magnesium oxide (MgO) in Ibam, N at the O position (site 1 of 3), substituted fraction x = 1/24
functional: HSE06
calculated electronic gap between occupied and empty levels: 2.554 eV
net magnetic moment of the simulation cell (spin only): 1 μB
largest on-site spin moment: 0.536 μB